First-principles data

formula & space group & case & theory & remark & result \\
\hline
ZnPd$_{14}$As & Amm2 & silver dopant on a palladium site ($\mathrm{Ag_{Pd}}$) (site 1 of 7), substitution level 1/28 & optB86b-vdW & - & density of states N(E) averaged over approximately E$_{F}$ ± 0.4 eV 1.083 states/eV per atom \\
Ga$_{4}$PdPt$_{3}$Ba$_{2}$ & C222 & lead dopant on a gallium site ($\mathrm{Pb_{Ga}}$) (site 2 of 3), substitution level 1/12 & r²SCAN & - & density of states N(E) averaged over approximately E$_{F}$ ± 0.4 eV 0.488 states/eV per atom \\
NaCl-type PuSe & - & - & GGA-PBEsol & - & density of states N(E) averaged over approximately E$_{F}$ ± 0.4 eV 3.018 states/eV per atom; electron spin polarization in an energy window around E$_{F}$ 90.54 %; arithmetic mean of the Voigt and Reuss shear moduli 40.19 GPa; Hill-averaged Young's modulus 102.4 GPa; elastic stiffness c11 209.3 GPa; elastic stiffness c12 8.80 GPa \\
Mn$_{8}$WNb$_{3}$ & P3m1 & - & GGA-PBEsol & - & density of states N(E) averaged over approximately E$_{F}$ ± 0.4 eV 1.420 states/eV per atom \\
FePt2Ga & I4/mmm & neutral Ga-on-Pt antisite, 32-atom cell & r²SCAN & - & density of states N(E) averaged over approximately E$_{F}$ ± 0.4 eV 0.496 states/eV per atom; electron spin polarization in an energy window around E$_{F}$ -48.95 %; total spin moment per cell 27.16 Bohr magnetons; largest atomic spin magnetic moment 3.234 Bohr magnetons \\
Nb3Cr3C & Fd-3m & - & GGA-PBEsol & doubtful: the average over energy may be far from the value at the Fermi level itself, and can even change the other way & density of states N(E) averaged over approximately E$_{F}$ ± 0.4 eV 0.798 states/eV per atom \\
LaCoNiAs2 & Cmme & Si substituting for As (4-fold site), 1 in 12 & LDA & - & density of states N(E) averaged over approximately E$_{F}$ ± 0.4 eV 0.656 states/eV per atom \\
1T-SiTe2 & P-3m1 & Sb substituting for Te, 1 in 36 & r²SCAN+D3(BJ) & doubtful & density of states N(E) averaged over approximately E$_{F}$ ± 0.4 eV 0.361 states/eV per atom \\
AlGa$_{5}$Mg$_{6}$ & Immm & neutral gallium vacancy ($\mathrm{V_{Ga}}$) (site 1 of 3), supercell of 36 atoms & GGA-PBEsol & - & density of states N(E) averaged over approximately E$_{F}$ ± 0.4 eV 0.366 states/eV per atom \\
ordered PtS$_{0.2}$Se$_{1.8}$ & P3m1 & neutral selenium vacancy ($\mathrm{V_{Se}}$) (site 9 of 9), supercell of 60 atoms & rVV10 & - & density of states N(E) averaged over approximately E$_{F}$ ± 0.4 eV 0.298 states/eV per atom \\
ZrNbMoIr & F-43m & neutral Mo vacancy, 32-atom cell & HSE & - & density of states N(E) averaged over approximately E$_{F}$ ± 0.4 eV 0.303 states/eV per atom \\
MgNi2AuN & P4/mmm & Sn substituting for Mg, 1 in 6 & vdW-DF-cx & - & density of states N(E) averaged over approximately E$_{F}$ ± 0.4 eV 0.711 states/eV per atom \\
ScPtGa & P31m & - & OFR2 & - & density of states N(E) averaged over approximately E$_{F}$ ± 0.4 eV 0.574 states/eV per atom \\
NiBa$_{3}$Sb$_{2}$O$_{9}$ & P$\bar{3}$m1 & tin dopant on an antimony site ($\mathrm{Sn_{Sb}}$), substitution level 1/4 & GGA-PBEsol & doubtful: the moment doesn't fit the electron count, so bands are partly filled on this k-mesh & density of states N(E) averaged over approximately E$_{F}$ ± 0.4 eV 0.269 states/eV per atom; electron spin polarization in an energy window around E$_{F}$ -35.21 %; total spin moment per cell 3.22 Bohr magnetons; largest atomic spin magnetic moment 1.613 Bohr magnetons \\
SnZnCa$_{2}$ & P4/mmm & neutral tin on the zinc site ($\mathrm{Sn_{Zn}}$), supercell of 32 atoms & GGA-PBEsol & - & density of states N(E) averaged over approximately E$_{F}$ ± 0.4 eV 0.442 states/eV per atom \\
GaRuMg$_{2}$ & P6$_{3}$/mmc & silver dopant on a ruthenium site ($\mathrm{Ag_{Ru}}$), substitution level 1/8 & GGA-PBEsol & - & density of states N(E) averaged over approximately E$_{F}$ ± 0.4 eV 0.544 states/eV per atom \\
TiV2Ru & F-43m & neutral V-on-Ru antisite, 32-atom cell & HSE & - & density of states N(E) averaged over approximately E$_{F}$ ± 0.4 eV 0.944 states/eV per atom \\
Hf$_{5}$ScC$_{6}$ & C2/m & - & HSE & - & density of states N(E) averaged over approximately E$_{F}$ ± 0.4 eV 0.192 states/eV per atom \\
AgPdCa$_{4}$ & P4/mcc & - & AM05 & - & density of states N(E) averaged over approximately E$_{F}$ ± 0.4 eV 0.676 states/eV per atom \\
AlMn$_{5}$Nb$_{4}$ & P4/mmm & neutral manganese vacancy ($\mathrm{V_{Mn}}$) (next to 6 Mn and 8 Nb), supercell of 40 atoms & GGA-PBEsol & - & density of states N(E) averaged over approximately E$_{F}$ ± 0.4 eV 0.846 states/eV per atom; electron spin polarization in an energy window around E$_{F}$ -22.25 %; largest atomic spin magnetic moment 1.364 Bohr magnetons \\
Ba2CuO2F2 & I4/mmm & neutral Ba-on-Cu antisite, 35-atom cell & GGA-PBEsol & - & density of states N(E) averaged over approximately E$_{F}$ ± 0.4 eV 0.089 states/eV per atom \\
AlPd$_{6}$Mn & P4/mmm & - & GGA-PBEsol & - & density of states N(E) averaged over approximately E$_{F}$ ± 0.4 eV 0.806 states/eV per atom; electron spin polarization in an energy window around E$_{F}$ 9.71 %; largest atomic spin magnetic moment 3.795 Bohr magnetons \\
CuAl2-type Ta2Ni & I4/mcm & - & r²SCAN+rVV10 & - & density of states N(E) averaged over approximately E$_{F}$ ± 0.4 eV 0.835 states/eV per atom \\
Al$_{5}$Ru$_{6}$P & C2/m & - & MS-PBEl & - & density of states N(E) averaged over approximately E$_{F}$ ± 0.4 eV 0.562 states/eV per atom \\
MnScAsO & P4/nmm & hafnium dopant on a scandium site ($\mathrm{Hf_{Sc}}$), substitution level 1/8 & GGA-PBEsol & - & density of states N(E) averaged over approximately E$_{F}$ ± 0.4 eV 0.364 states/eV per atom; electron spin polarization in an energy window around E$_{F}$ -13.24 %; largest atomic spin magnetic moment 1.668 Bohr magnetons \\
Pt$_{2}$W & C2/m & - & GGA-PBEsol & - & density of states N(E) averaged over approximately E$_{F}$ ± 0.4 eV 0.507 states/eV per atom \\
Ta$_{2}$PtS$_{6}$ & C2/m & - & SOGGA & - & density of states N(E) averaged over approximately E$_{F}$ ± 0.4 eV 0.138 states/eV per atom \\
CoFe$_{2}$ & I4/mmm & - & r²SCAN+rVV10 & - & density of states N(E) averaged over approximately E$_{F}$ ± 0.4 eV 0.373 states/eV per atom; electron spin polarization in an energy window around E$_{F}$ -30.66 %; largest atomic spin magnetic moment 2.949 Bohr magnetons \\
BiPd$_{4}$BaP$_{2}$ & P4/mmm & arsenic dopant on a bismuth site ($\mathrm{As_{Bi}}$), substitution level 1/4 & GGA-PBEsol & - & density of states N(E) averaged over approximately E$_{F}$ ± 0.4 eV 0.605 states/eV per atom \\
MgPt3 & Pm-3m & neutral Pt vacancy, 32-atom cell & r²SCAN & - & density of states N(E) averaged over approximately E$_{F}$ ± 0.4 eV 0.738 states/eV per atom \\
CoInF$_{6}$ & R$\bar{3}$ & - & GGA-PBEsol & - & density of states N(E) averaged over approximately E$_{F}$ ± 0.4 eV 0.485 states/eV per atom; electron spin polarization in an energy window around E$_{F}$ -96.59 %; largest atomic spin magnetic moment 3.087 Bohr magnetons \\
SnYb$_{2}$Ge$_{2}$ & P4/mbm & neutral germanium vacancy ($\mathrm{V_{Ge}}$), supercell of 30 atoms & HSE & doubtful & density of states N(E) averaged over approximately E$_{F}$ ± 0.4 eV 0.353 states/eV per atom \\